Computed values

Formula; System; Functional; Remark; Result
gas-phase reaction SiEtCl3 → SiHCl3 + C2H4; -; PBE0-D3(BJ); not checked against measurements; "activation enthalpy at 298 K (one step) 343.3 kJ/mol; activation entropy at 298 K and 1 bar (one step) -12 J/(mol K)"
amorphous gallium-zinc oxide (1:2 Ga:Zn); "O atom (bonded to 2 Ga and 1 Zn; 3.40 Å from the defect) at an O vacancy (charge 0; the missing O was bonded to 1 Ga and 2 Zn; nearest metals Ga at 1.5 Å, Zn at 1.6 Å, Zn at 2.0 Å, Ga at 3.1 Å and Zn at 3.6 Å)"; LAK on r2SCAN geometries; "such values missed their lab check; a learned potential made the glass; the sign means little, as η is near 1"; quadrupole coupling C_Q of ¹⁷O 3.31 MHz
clean NiSi(010) (Pnma setting, b the shortest axis); reacted HBr (split into Br (on Si) and H (on Si)), adsorption density 0.89 nm⁻²; r2SCAN on r2SCAN+rVV10 geometries; "the thin slab distorts; the surface is metastable, as it has a lower form; other products may be lower"; work function with the adsorbate 4.94 eV
absorbed moisture (a single H2O, molecular or as two -OH groups) in amorphous indium-gallium-zinc oxide with a metal atom ratio of 2:1:3; at a site beside a void where it rests at charge 0 as two hydroxyls, with O bonded to Zn at 2.01 Å, In at 2.18 Å, In at 2.30 Å, and O bonded to Zn at 1.92 Å, In at 2.13 Å; HSE06 (relaxed in HSE06); "a learned potential made the glass; not checked against measurements, and a related check on crystals missed; one site in one model"; energy as two hydroxyls less that as the whole molecule -0.90 eV
the gas-phase dissociative ionization e⁻ + SiHEt3 → SiEt3 + H⁺ + 2 e⁻; -; ωB97M-V//ωB97X-D3(BJ); not checked against measurements; thermochemical threshold energy at 0 K 17.50 eV
amorphous phase of InGaZnO₄ (270 K/ps quench); "In atom (bonded to 6 O; 3.75 Å from the defect) at an O vacancy (charge 0; the missing O was bonded to 2 In and 1 Ga; nearest metals In at 1.7 Å, In at 2.1 Å, Ga at 2.4 Å, Ga at 3.1 Å and Ga at 3.4 Å)"; r2SCAN meta-GGA; "not checked against measurements; a learned potential made the glass; the structure isn't a minimum in HSE06; with the core hole its sign may differ"; "initial-state In 1s binding-energy shift (relative to its element's mean in the defect-free film) -0.36 eV; initial-state In 1s binding-energy shift (relative to the same atom without the defect) 0.09 eV"
splitting of surface-bound SiO into adsorbed oxygen and silicon atoms on W(110); -; rev-vdW-DF2; not checked against measurements; reaction energy (each species adsorbed separately) -1.05 eV
RuO₂ on Si-precovered Ru(0001) (15.7 Si/nm²); in-plane cell area 1.02 nm²; r2SCAN+rVV10//rev-vdW-DF2; "the same calculation in rev-vdW-DF2 missed its lab check on clean surfaces; the layer is metastable"; "adsorption energy (negative if bound) -7.38 eV; change in adsorption energy from the clean surface (positive if weaker) -1.87 eV"
interstitial N inside the layer in free-standing monolayer 1T-SnSe2; -; HSE06 hybrid DFT; "the same atoms are lower as another defect; not checked against measurements"; formation energy when neutral (from N2 gas) 2.63 eV
HCOOH(ads) → CHOH(ads) + O(ads) on Mo(110) at a Cl precoverage of 5.3 nm⁻²; in-plane cell area 1.12 nm²; harmonic transition-state theory on RPBE//rev-vdW-DF2; "the layer rearranges into a higher form than its reference, and a lower one may exist; the barrier may be too high, as the path starts above the reactants' lowest state"; "log10 of the forward rate constant in s⁻¹ (200 °C) 11.2; log10 of the forward rate constant in s⁻¹ (300 °C) 11.6; log10 of the forward rate constant in s⁻¹ (400 °C) 11.8"
otherwise H-passivated 4H-SiC(000-1) surface with bilayer-high steps; "reaction N2(g) → N2* (addition to dangling bonds; one N atom bonds to each site) at an atom of a step's edge and a top atom bonded to it (bare Si and bare C), A = 2.62 nm² per surface cell"; r2SCAN+rVV10; -; "Bader charge of the reacting C atom at the transition state -2.23 e; Bader charge of the reacting Si atom at the transition state 2.90 e"
SiHF₂-SiH₃ + HO₂⁻ reaction in water (Si–Si bond oxidation, silicon cluster model); 3 additional explicit water molecules, 1 M etchant, stepwise oxidation; ωB97M-V/C-PCM//B3LYP-D4; this method missed its lab check; Gibbs energy of the product complex relative to the separated reactants (25 °C) -611.1 kJ/mol
wurtzite GaN alloyed with La at 8.33% of the cation sites; ε = -1% (biaxial), (0001) film, Ga₄₄La₄N₄₈ SQS supercell, collective wurtzite-to-wurtzite inversion via the layered-hexagonal geometry; r2SCAN+rVV10; "this method missed its lab check; real films switch at far lower fields"; "intrinsic coercive field from the path's steepest slope (forward) 45.8 MV/cm; intrinsic coercive field from the path's steepest slope (backward) 44.3 MV/cm"
silver cluster containing 4 atoms, supported on platinum(111); no reaction with the surface; r2SCAN+rVV10; "this method missed its lab check; the program warned about an electronic state"; energy of the heaped or upright form less the flat-lying form 0.80 eV
amorphous multicomponent oxide with In, Ga and Zn cations in a mole ratio of 4:1:1; O atom (bonded to 3 In at 2.05 to 2.15 Å), defect-free, melt-quenched sample 2; r2SCAN with semicore states; "such values missed their lab check; a learned potential made the glass"; quadrupole coupling C_Q of ¹⁷O 5.09 MHz
amorphous multicomponent oxide with In, Ga and Zn cations in a mole ratio of 3:1:1; "In atom (bonded to 6 O; to 4 O without the defect; 3.91 Å from the defect) at interstitial H (charge -1; as a hydroxyl; nearest metals In at 2.5 Å, In at 2.6 Å, In at 2.7 Å, Zn at 2.8 Å and In at 2.8 Å)"; LAK on r2SCAN geometries; "such values missed their lab check, which had only other elements; a learned potential made the glass; metals trap two of the electrons, and in HSE06 such forms are almost never as stable as charge +1; includes a lasting rearrangement of the glass; the sign means little, as η is near 1"; quadrupole coupling C_Q of ¹¹⁵In 129 MHz